DFT results

compound & space group & case & method & result \\
\hline
In2Bi2S5 & #164 & fixed In2Bi2Se5 cell & r2SCAN+D3(BJ) & density of states within about 0.2 eV of the Fermi level 0.231 states/eV per atom \\
Ti2HfMo2 & R-3m & on the lattice of Ti2TaMo2 & DFT-HSE06 & density of states within about 0.2 eV of the Fermi level 0.714 states/eV per atom \\
Hf3S2SeTe3 & #146 & -1% (0001) biaxial strain & r2SCAN+D3(BJ) & density of states within about 0.2 eV of the Fermi level 0.117 states/eV per atom; energy relative to the unstrained cell 2.141 meV/atom; mean in-plane stress, positive in tension -1.162 GPa \\
Ge2TeSe4S2 & C2 & - & r2SCAN+rVV10 & density of states within about 0.2 eV of the Fermi level 0.079 states/eV per atom \\
LaAgAs & P-6m2 & - & HISS+SOC & density of states within about 0.2 eV of the Fermi level 0.579 states/eV per atom; mean Fermi velocity 4.193 10⁵ m/s \\
BaNiPF & #129 & +1.6% (001) biaxial strain & DFT-PBEsol & density of states within about 0.2 eV of the Fermi level 0.404 states/eV per atom; energy relative to the unstrained cell 3.272 meV/atom; mean in-plane stress, positive in tension 1.601 GPa \\
LaYSiSe & #160 & fixed LaYGeSe cell & WC & density of states within about 0.2 eV of the Fermi level 0.288 states/eV per atom; mean Fermi velocity 3.490 10⁵ m/s \\
Hf2ZrPt & #123 & - & DFT (LDA) & density of states within about 0.2 eV of the Fermi level 0.762 states/eV per atom; mean Fermi velocity 3.631 10⁵ m/s \\